DFT results

At the PBE level, mercuric selenide (HgSe) (Pnma) shows an E_form of -0.17 eV per atom. In the lab, HgSe (F-43m) shows a formation enthalpy of -43.3 kJ/mol.